Calculated properties

With Boltzmann equation in r2SCAN+U, we obtain for ZnCrTi(PO4)3 in R3c a relative contribution of phonon coherences to the lattice thermal conductivity at 300 K (BTE, r2SCAN+U) of 35.33 % and a mean fractional linewidth ⟨Γ/ω⟩ at T = 300 K from the r2SCAN+U phonon Boltzmann equation of 3.36 %.
Calculations on orthorhombic SnPb3O8 in Immm with Boltzmann equation in r2SCAN yield a wave-like tunneling fraction of the lattice thermal conductivity at 300 K from the Boltzmann transport equation with r2SCAN of 2.49 % and an average frequency-normalised phonon linewidth at 300 K (Boltzmann transport, r2SCAN) of 1.52 %.
With r2SCANh, we obtain for Zn3MoN4 in Pmn21 an E_f of -0.36 eV/atom.
With r2SCAN+U+rVV10, we obtain for hexagonal molybdenum tribromide (MoBr3) in P63/mcm an E_f of -0.86 eV/atom. Experiment gives MoBr3 (phase not stated) a formation enthalpy of -284 kJ/mol (298 K).
Calculations on orthorhombic Pd4La3Ge4 in Immm with DFT (r2SCAN) yield a minimum Grüneisen parameter of zone-center modes above 50 cm⁻¹ of 1.26, a mode Grüneisen parameter of the highest-frequency zone-center phonon of 1.68, a slope of wavenumber versus pressure for the highest mode at the Brillouin zone centre of 3.92 cm⁻¹ per GPa, a frequency of the highest optical mode at q = 0 neglecting LO–TO splitting of 227 cm-1, a dω/dP of the highest Raman-active mode of 3.92 cm⁻¹ per GPa and a bulk modulus under hydrostatic pressure of 97 GPa.
With DFT (r2SCAN), we obtain for hexagonal Co4TmB in P6/mmm an elastic shear modulus of 80 GPa and a Young's modulus E of 208 GPa.
Calculations on trigonal Bi2Mg2Sr in P-3m1 with Boltzmann equation in r2SCAN+rVV10 yield a wave-like tunneling fraction of the lattice thermal conductivity at 300 K from the Boltzmann transport equation with r2SCAN of 0.74 %, a maximum-to-minimum directional phonon thermal conductivity ratio at 300 K from vdW-corrected r²SCAN of 1.02, a smallest principal value of the lattice thermal conductivity tensor at 300 K from r²SCAN with van der Waals interactions of 5.58 W m-1 K-1, a mean fractional phonon linewidth ⟨Γ/ω⟩ at T = 300 K from vdW-corrected r²SCAN of 0.9 % and a r2SCAN BTE lattice thermal conductivity at 300 K, averaged over x, y and z of 5.67 W m-1 K-1.
With DFT (r2SCAN), we obtain for Sc6Mg3O in R-3m (remark: the magnetic order is undecided) a magnetization M of 0.44 μB per atom.